Calculated properties

- ZnMg5O6 in C2/m, ε_biax = +2% in the (001) plane: rigid-ion Morse (force field) mean atomic volume 10 Å3/atom
- Ga2PBr in P-6m2: DFT-LDA hole effective mass mh* harmonically averaged over directions 0.802 m₀
- GeSi3 in P-4m2, +2% biaxial strain in the (100) plane: DFT (PBEsol) (remark: doubtful: the gap is so narrow that the bands may be crossed or inverted) calculated direct band gap 0.356 eV
- PbPt6Sb in P4/mmm, -0.75% axial strain in the [110] direction: RPBE mean atomic volume 18 Å3/atom
- Al3WN4 in P-6m2: DFT (PBE) D(E) averaged from about 0.2 eV below to about 0.2 eV above EF 0.199 states/eV per atom
- Al2K2SO3 in R-3m: SevenNet-0 (machine-learned potential) mean atomic volume 20 Å3/atom
- Ca2BiTaO6 in P4/mmm: DFT (PBEsol) D(E) averaged from about 0.2 eV below to about 0.2 eV above EF 0.111 states/eV per atom
- monoclinic MnLi2O3: LDA+U net magnetization 0.0 μ_B/atom